Computed values

* tetragonal PZT 50/50 (P4mm): HSE06 theoretical electronic band gap 3.51 eV
* cubic LaOs$_{4}$Sb$_{12}$ (Im$\bar{3}$): r2SCAN ΔH$_{f}$ -0.26 eV per atom
* trigonal TiPtS$_{4}$ (P$\bar{3}$m1): optB88-vdW incompressibility 46 GPa
* rock-salt titanium carbide (Fm$\bar{3}$m): PBE incompressibility 254 GPa; vs measured: bulk modulus = 242 GPa (rock-salt)